Simulation summary

- K2Np3O8(TeO3)2 (space group P-1): r2SCAN+U EFG Vzz (K) -0.63 ×10²¹ V/m², η of the EFG at K 0.82, modulus of the potassium nuclear quadrupole coupling e²Qq/h 0.920 MHz, highest-frequency K NQR line 0.509 MHz, EFG Vzz (Te) -47.5 ×10²¹ V/m², η of the EFG at Te 0.25
- K3AsO3Se (space group P21/m): DFT-r2SCAN EFG Vzz (As) 6.43 ×10²¹ V/m², η of the EFG at As 0.05, modulus of the arsenic nuclear quadrupole coupling e²Qq/h 48.4 MHz, highest-frequency As NQR line 24.2 MHz, EFG Vzz (Se) 41.1 ×10²¹ V/m², η of the EFG at Se 0.04
- CoTiI6 (space group C2/m): r2SCAN+U+rVV10 EFG Vzz (Co) 8.53 ×10²¹ V/m², η of the EFG at Co 0.23, modulus of the cobalt nuclear quadrupole coupling e²Qq/h 86.6 MHz, highest-frequency Co NQR line 18.5 MHz, EFG Vzz (Ti) 0.43 ×10²¹ V/m², η of the EFG at Ti 1
- LiMg2OsH7 (space group P63/mmc): DFT-r2SCAN EFG Vzz (Li) -0.27 ×10²¹ V/m², η of the EFG at Li 0.00, modulus of the lithium nuclear quadrupole coupling e²Qq/h 0.265 MHz, highest-frequency Li NQR line 0.133 MHz, EFG Vzz (Mg) -0.39 ×10²¹ V/m², η of the EFG at Mg 0.00
- SrPd6SiAs3 (space group P-6m2): DFT-r2SCAN EFG Vzz (As) 1.41 ×10²¹ V/m², η of the EFG at As 0.86, modulus of the arsenic nuclear quadrupole coupling e²Qq/h 10.6 MHz, highest-frequency As NQR line 5.94 MHz
- K3Ag4F12 (space group Im-3): DFT-r2SCAN EFG Vzz (F) 18.0 ×10²¹ V/m², η of the EFG at F 0.05
- Rb2GeF6 (space group P63mc): DFT-r2SCAN EFG Vzz (Ge) 0.42 ×10²¹ V/m², η of the EFG at Ge 0.00, modulus of the germanium nuclear quadrupole coupling e²Qq/h 1.97 MHz, highest-frequency Ge NQR line 0.329 MHz
- CsRbTcO4 (space group P21/m): DFT-r2SCAN EFG Vzz (Cs) -2.72 ×10²¹ V/m², η of the EFG at Cs 0.90, modulus of the cesium nuclear quadrupole coupling e²Qq/h 0.226 MHz, highest-frequency Cs NQR line 0.044 MHz, EFG Vzz (Rb) -4.50 ×10²¹ V/m², η of the EFG at Rb 0.26
- Cr3Mn3Ni16Si7 (space group R3m): DFT-r2SCAN EFG Vzz (Cr) 2.35 ×10²¹ V/m², η of the EFG at Cr 0.01, modulus of the chromium nuclear quadrupole coupling e²Qq/h 8.51 MHz, highest-frequency Cr NQR line 4.25 MHz, EFG Vzz (Mn) 2.81 ×10²¹ V/m², η of the EFG at Mn 0.00
- Y2CuPdO6 (space group P21/c): r2SCAN+U EFG Vzz (Y) -7.88 ×10²¹ V/m², η of the EFG at Y 0.30, EFG Vzz (Cu) 19.8 ×10²¹ V/m², η of the EFG at Cu 0.19, modulus of the copper nuclear quadrupole coupling e²Qq/h 105 MHz, highest-frequency Cu NQR line 53.0 MHz
- MgNiPd4Ga2 (space group P4/mmm): DFT-r2SCAN EFG Vzz (Mg) -0.45 ×10²¹ V/m², η of the EFG at Mg 0.00, modulus of the magnesium nuclear quadrupole coupling e²Qq/h 2.18 MHz, highest-frequency Mg NQR line 0.653 MHz, EFG Vzz (Ni) -3.67 ×10²¹ V/m², η of the EFG at Ni 0.00
- YSc4S6 (space group Cmcm): DFT-r2SCAN EFG Vzz (Y) 9.67 ×10²¹ V/m², η of the EFG at Y 0.69